DFT results

rev-vdW-DF2//r2SCAN+rVV10 gives tris(dimethylamino)silane adsorbed on a full inhibitor layer of butanethiol (bound by BuSH → C4H9* + S* + ½ H2; 2.7 per nm²) on clean W(110) (1.48 nm² of surface per supercell) (remark: not checked against measurements) an adsorption energy for molecular (undissociated) adsorption, negative if favourable of -0.80 eV.

ωB97M-V//r2SCAN+rVV10 gives tricarbonyl(cycloheptatriene)molybdenum adsorbed on a full inhibitor layer of bis(dimethylamino)dimethylsilane (bound by SiMe2(NMe2)2 + H* → SiC4H12N* + C2H7N; 1.8 per nm²) on OH-terminated amorphous Al2O3 (7.2 OH nm⁻²) (1.11 nm² of surface per supercell) (remark: not checked against measurements; one patch of a glass that a learned potential made; the slab has a lower form) an adsorption energy for molecular (undissociated) adsorption, negative if favourable of -0.74 eV.

r2SCAN+rVV10 predicts that (cyclopentadienyl)tris(dimethylamido)hafnium adsorbed on a full inhibitor layer of benzenethiol (bound by PhSH → C6H5* + S* + ½ H2; 1.9 per nm²) on bare Ru(0001) (1.57 nm² cell) (remark: not checked against measurements) has an adsorption energy for molecular (undissociated) adsorption, negative if favourable of -0.95 eV.

r2SCAN+rVV10 gives MoO2Br2 adsorbed on a full inhibitor layer of aniline (bound by aniline → C6H6N* + ½ H2; 4.5 per nm²), less one molecule per cell, on bare TiN(100) (1.78 nm² cell) (remark: not checked against measurements) an adsorption energy for molecular (undissociated) adsorption, negative if favourable of -3.92 eV.

r2SCAN+rVV10 predicts that bis(cyclopentadienyl)cobalt adsorbed on a full inhibitor layer of acetic acid (bound by AcOH + OH* → C2H3O2* + H2O; 3.4 per nm²) on OH-terminated amorphous SiO2 (4.1 OH nm⁻²) (1.45 nm² of surface per supercell) (remark: not checked against measurements; one patch of a glass that a learned potential made; the slab has a lower form) has an adsorption energy for molecular (undissociated) adsorption, negative if favourable of -0.61 eV.

optB88-vdW//r2SCAN+rVV10 gives trimethylamine adsorbed on amorphous Si3N4 film surface with NH2 and NH site densities of 4.3 and 4.3 nm⁻², respectively (1.16 nm² of surface per supercell) (remark: not checked against measurements; one patch of a glass that a learned potential made; the slab has a lower form) an adsorption energy for molecular (undissociated) adsorption, negative if favourable of -0.65 eV.

rev-vdW-DF2//r2SCAN+rVV10 predicts that methoxo(methyl)bis(methylcyclopentadienyl)hafnium adsorbed on a full inhibitor layer of ethanol (bound by EtOH → C2H5O* + ½ H2; 4.7 per nm²), less one molecule per cell, on clean Cu(111) (1.48 nm² of surface per supercell) (remark: not checked against measurements; the inhibitors move aside, over an unknown barrier) has an adsorption energy for molecular (undissociated) adsorption, negative if favourable of -0.78 eV.

rev-vdW-DF2//r2SCAN+rVV10 predicts that bis(ethylcyclopentadienyl)ruthenium adsorbed on a full inhibitor layer of bis(dimethylamino)dimethylsilane (bound by SiMe2(NMe2)2 + H* → SiC4H12N* + C2H7N; 1.4 per nm²) on Cu2O(100) with 5.6 bridging OH per nm² (a model of copper's native oxide) (1.43 nm² cell) (remark: not checked against measurements) has an adsorption energy for molecular (undissociated) adsorption, negative if favourable of -0.69 eV.

rev-vdW-DF2//r2SCAN+rVV10 predicts that H2 adsorbed on a full inhibitor layer of acetic acid (bound by AcOH → C2H3O* + O* + ½ H2; 3.9 per nm²) on clean Mo(110) (1.54 nm² of surface per supercell) (remark: r2SCAN+rVV10 missed its lab check on layers' densities and losses) has an adsorption energy for molecular (undissociated) adsorption, negative if favourable of -0.08 eV.

optB88-vdW//r2SCAN+rVV10 predicts that tetrakis(dimethylamido)hafnium adsorbed on a full inhibitor layer of butanethiol (bound by BuSH + OH* → C4H9S* + H2O; 5.7 per nm²), less one molecule per cell, on Co native oxide surface model: wurtzite CoO(0001), 5.7 OH/nm², all bridging (1.40 nm² of surface per supercell) (remark: not checked against measurements; this method nearly closes the oxide's gap) has an adsorption energy for molecular (undissociated) adsorption, negative if favourable of -0.76 eV.

r2SCAN+rVV10 gives 1-hexyne adsorbed on OH-terminated amorphous HfO2 (6.7 OH nm⁻²) (1.19 nm² of surface per supercell) (remark: not checked against measurements; one patch of a glass that a learned potential made) an adsorption energy for molecular (undissociated) adsorption, negative if favourable of -0.99 eV.

rev-vdW-DF2//r2SCAN+rVV10 gives bis(ethylcyclopentadienyl)ruthenium adsorbed on a full inhibitor layer of pyridine (bound by pyridine + H* → C5H6N*; 1.4 per nm²) on OH-terminated amorphous TiO2 (4.1 OH nm⁻²) (1.46 nm² of surface per supercell) (remark: not checked against measurements; one patch of a glass that a learned potential made; the reference layer relaxed to a lower form) an adsorption energy for molecular (undissociated) adsorption, negative if favourable of -0.82 eV.